Compound; Space group; Functional; Calculated least direct gap [eV]
LiGdH2O; Pnma; HSE; 4.54